Computed values

Calculations on monoclinic WVSiGe3 (Cm, monoclinic) with hybrid DFT (HSE06) yield a DOS within ~0.2 eV of EF of 0.288 states/eV per atom.